Simulation summary

* Li4CuAgAu2O4 (Fmm2): PBEsol formation energy -1.08 eV/atom
* Ta2Te2SeS (P3m1): PET-OMat-S (machine-learned potential) (remark: doubtful: it includes the strain energy of another functional's geometry) formation energy -0.58 eV/atom
* CsRbPdBiAs (Amm2): LDA formation energy -0.50 eV/atom
* In5P4As (Imm2): PBE formation energy -0.25 eV/atom
* Ga2S2Se (Cc): r²SCAN+D4 (remark: doubtful: it includes the strain energy of another functional's geometry) formation energy -0.80 eV/atom
* Ca3Ag (Pm-3m): PET-OMat-S (machine-learned potential) formation energy -0.06 eV/atom
* Ga2TeSe (R3m), sheet, 1 layer: PBE+D3(BJ) formation energy -0.34 eV/atom
* HfZr2C3 (Immm): LDA (remark: doubtful: it includes the strain energy of another functional's geometry) formation energy -0.97 eV/atom
* HfZrSiGeO8 (Pm): PBE formation energy -2.66 eV/atom
* MgY2NiCu (Cmmm): PBEsol formation energy -0.31 eV/atom
* LaTeO (Cmce): MACE-MPA-0 (machine-learned potential) formation energy -2.50 eV/atom
* TaNb (Cmmm): PBEsol formation energy 0.00 eV/atom
* Sr2HfZrO6 (Pmna): r2SCAN (remark: doubtful: it includes the strain energy of another functional's geometry) formation energy -3.69 eV/atom
* Ca2SbBr (P-6m2): AM05 formation energy -1.32 eV/atom
* ScGa3O6 (R3): LDA formation energy -2.64 eV/atom
* Y3Lu2AlO9 (P31m): r2SCAN formation energy -3.75 eV/atom
* Hf2ZrTiN4 (C2/m): r2SCAN formation energy -1.89 eV/atom
* SnPbGe2 (R3m): LDA formation energy 0.13 eV/atom
* GeSiO4 (C2): PBE formation energy -2.12 eV/atom
* SnZnSe2 (R3m), 2D sheet, 1 layer: MACE-MPA-0+D3(BJ) (machine-learned potential) formation energy -0.33 eV/atom
* Ti3Ta2Nb3C4 (P3m1): PBEsol formation energy -0.61 eV/atom
* Hf4TiC5 (C2/m): PBEsol formation energy -0.95 eV/atom
* MgZn2S2Se (P3m1): PET-OMAD-S (machine-learned potential) formation energy -0.92 eV/atom
* La2ThIr3Cd3 (Amm2): PBEsol formation energy -0.52 eV/atom
* WMo3Se6Te2 (Pm): SevenNet-l3i5+D3(BJ) (machine-learned potential) formation energy -0.54 eV/atom
* rock-salt InN: LDA (remark: doubtful: it includes the strain energy of another functional's geometry) formation energy 0.00 eV/atom [observed: InN (wurtzite, P63mc): formation enthalpy = -4.6 kcal/mol, or -0.0997 eV/atom (298 K)]
* RuNiAl2 (P4/mmm): PBEsol formation energy -0.69 eV/atom
* K4Sb2O5 (Amm2): optB88-vdW formation energy -1.65 eV/atom
* InAlS3 (R3c): PET-OMat-S+D3(BJ) (machine-learned potential) formation energy -0.89 eV/atom
* Pb2TeSe, 2D sheet: r2SCAN (remark: doubtful: it includes the strain energy of another functional's geometry) formation energy -0.46 eV/atom
* Hf3Ge2 (P4/mbm): rVV10 (remark: doubtful: it includes the strain energy of another functional's geometry) formation energy -0.55 eV/atom
* In3PAsSb (Cm): SCAN (remark: doubtful: it includes the strain energy of another functional's geometry) formation energy -0.25 eV/atom